Compound  Symmetry  Case  Theory  Result
tetragonal Co2(PO4)Cl  I4_1/amd, #141  -  r²SCAN+U+rVV10  calculated band gap Eg 2.65 eV
cubic SrNi2AcO6  Fm-3m, #225  -  r2SCAN  volume per atom 11.3 A^3/atom
monoclinic NdMnCoSiC  C2/m, #12  -  r2SCAN  density 6.80 g/cc; E_hull (compound itself excluded from the hull) 30 meV per atom; DOS at the Fermi level 0.33 per eV per atom
cubic vanadium(II) bromide  Fd-3m, #227  -  r²SCAN+U+rVV10  current spin polarization P (maximized over direction) 0.0 %; maximum altermagnetic splitting ΔE_max 0.00 eV; mean altermagnetic band splitting 0.000 eV; stabilization energy of the best altermagnetic state over the best non-altermagnetic state -0.9 meV per magnetic atom
monoclinic Lu2Cr2O7  C2/m, #12  -  r²SCAN+U  calculated band gap Eg 1.98 eV
Na4Ti11O24  P21/m  -  r²SCAN+rVV10  calculated band gap Eg 3.57 eV
perovskite MnVO3  Pnma, #62  -  r²SCAN+U  largest atomic magnetic moment 4.14 μB; magnetization 0.00 T; energy by which FM order is favored over the best competing order -10 meV per magnetic atom
monoclinic K3NCl6  C2/m, #12  -  HSE06  calculated Eg^dir 3.80 eV
tetragonal MnTiO2F2  I4_1md, #109  -  r²SCAN+U  calculated band gap Eg 2.19 eV
BaFe2Se2S2  Cm  -  r2SCAN  density 4.53 g/cc; E_hull (compound itself excluded from the hull) 6 meV per atom; cohesive energy per atom 4.28 eV/atom
hexagonal NiIBr  P6_3mc, #186  -  r²SCAN+rVV10  ΔHf -0.49 eV/atom
tetragonal Mn2PdPt  I4/mmm, #139  -  PBE  density 11.69 g/cc; E_hull (compound itself excluded from the hull) -8 meV per atom; cohesive energy per atom 4.65 eV/atom; DOS at the Fermi level 0.14 per eV per atom
LaRhSi  P213  -  PBE  volume per atom 21.9 A^3/atom
triclinic FeInI4Br  P1, #1  -  r²SCAN+U+rVV10  largest atomic magnetic moment 3.62 μB; magnetization 0.00 T; energy by which FM order is favored over the best competing order -1 meV per magnetic atom
monoclinic NaSr2TcO6  P2_1/c, #14  -  r2SCAN  ΔHf -2.33 eV/atom
hexagonal ThCuGa  P6_3mc, #186  -  r2SCAN  density 9.66 g/cc; cohesive energy per atom 4.70 eV/atom; DOS at the Fermi level 0.208 per eV per atom
Heusler LuPt2In  -  -  PBE  G-modulus 28.8 GPa; Young's modulus (Y) 80 GPa
monoclinic As2Te11Cl4  C2, #5  -  r²SCAN+D4  magnetization M 0.00 μB/atom
cubic silver phosphate  -  -  PBE  magnetization M 0.00 μB/atom
monoclinic lanthanum diselenide  P2_1/c, #14  -  G0W0 from r²SCAN (with r²SCAN's spin-orbit coupling added)  calculated Eg^dir (G0W0+SOC) 1.46 eV; calculated ΔEg (direct minus fundamental, SOC-corrected G0W0) 0.64 eV
Pt3Tl2Sb  P-6m2  -  r²SCAN+rVV10  volume per atom 21.4 A^3/atom
Cs2TeSe4  Cmcm  -  r²SCAN+rVV10  volume per atom 34.9 A^3/atom
Sb2Te2Se  R3m  temperature: 300  scattering in proportion to the density of states in r²SCAN with spin-orbit coupling  undoped Seebeck coefficient at 300 K (scattering rate proportional to the DOS) -22 μV/K
KCrF6  R-3  -  r²SCAN+U  calculated Eg^dir 0.83 eV